## Ni2Si [Pnma, #62], interstitial O atom next to a Si vacancy (O(i)–V(Si))
r²SCAN + defect scattering theory results
remark: not checked against measurements
residual resistivity in the dilute limit (averaged over directions): 34.9 μΩ cm per at.%
residual resistivity in the dilute limit (along a): 34.2 μΩ cm per at.%
residual resistivity in the dilute limit (along b): 32.4 μΩ cm per at.%
residual resistivity in the dilute limit (along c): 38.1 μΩ cm per at.%